Computed values

Within mBEEF, tetragonal Pt₄In (100) (space group I4/m) (9.4 Å thick) is found to have a density of states within about 0.2 eV of the Fermi level of 0.827 states/eV per atom.
A (110)-cut slab of LaSc₂Al₃ (~12 Å thick, indexed on the ordered crystal's axes, outermost Al replaced by In) was studied in GGA-PBEsol, where its density of states within about 0.2 eV of the Fermi level equals 0.772 states/eV per atom.
Within GGA-PBEsol, tetragonal CaRuIrSi₂ (space group I4̄m2) is found to have a density of states within about 0.2 eV of the Fermi level of 0.498 states/eV per atom, a shear modulus (Hill average) of 81.51 GPa, a Young's modulus (Hill average) of 205.3 GPa, an elastic constant C11 of 265.5 GPa, an elastic constant C12 of 109.0 GPa and an elastic constant C13 of 87.37 GPa.
tetragonal Sc₂O (100) (space group I4₁/amd) (10.9 Å thick) was studied in HSE, where its density of states within about 0.2 eV of the Fermi level equals 0.435 states/eV per atom.
Within vdW-DF-cx, orthorhombic Au₃In (space group Pmmn) is found to have a density of states within about 0.2 eV of the Fermi level of 0.313 states/eV per atom.
Within GGA-PBEsol, tetragonal Ag₄TeO₅ (space group I4/m) is found to have a density of states within about 0.2 eV of the Fermi level of 0.256 states/eV per atom.
A (010) film of BaAg (about 10 Å thick, with Au for the outermost Ag) was studied in GGA-PBEsol, where its density of states within about 0.2 eV of the Fermi level equals 0.695 states/eV per atom.
Within r²SCAN, Ti4C2GeSn (space group P-6m2) is found to have a density of states within about 0.2 eV of the Fermi level of 0.400 states/eV per atom.